- tetragonal ZnPrSbO [P4/nmm]: r²SCAN mean on site force constant (Pr) 164 N/m, mean on site force constant (Zn) 64 N/m, mean on site force constant (Sb) 105 N/m, mean on site force constant (O) 138 N/m
- antiperovskite tetramanganese nitride: r²SCAN mean on site force constant (Mn) 140 N/m, mean on site force constant (N) 256 N/m